First-principles data

Calculations on AgCr2BiF8 in I422 with r2SCAN yield a net spin moment of 0.7 Bohr magnetons per atom.